{"formula": "Sn4RuP4", "sg": "P1, No. 1", "xc": "DFT-PBEsol", "effective mass of electrons [m_e]": 0.22}
{"formula": "SrAl2SnO6", "sg": "R3", "xc": "DFT-PBEsol", "formation energy from the elements [eV atom⁻¹]": -2.61}
{"formula": "Li6AsO5I", "sg": "F-43m, No. 216", "xc": "SevenNet-l3i5 (machine-learned potential)", "K_0 [GPa]": 54}
{"formula": "MgV2Te4", "sg": "C2/m, No. 12", "xc": "HISS", "volume per atom [Å³/atom]": 26.7}
{"formula": "Mn3FeNi2", "sg": "P4/mmm, No. 123", "case": "biaxial ε_∥ = -1.5%, (110) plane", "xc": "DFT (r2SCAN)", "DOS near E_F (about ±0.2 eV) [states/eV per atom]": 0.479, "spin polarisation near the Fermi level [%]": -48.10, "maximum site-projected spin moment [μB]": 3.705, "strain energy E_s [meV/atom]": 30.71, "half-trace of the in-plane stress tensor (compression negative) [GPa]": -10.68}
{"formula": "CdBiSbF8", "sg": "Cm, No. 8", "xc": "r²SCAN+D3(BJ)", "lowest zone-center optical phonon frequency (negative if imaginary) [cm-1]": 63.90}
{"formula": "TaCuAl2", "sg": "P4/mmm, No. 123", "xc": "MS1", "formation energy from the elements [eV atom⁻¹]": -0.27}
{"formula": "Sc4MoWN8", "sg": "F222", "xc": "DFT-PBEsol", "effective mass of electrons [m_e]": 0.36}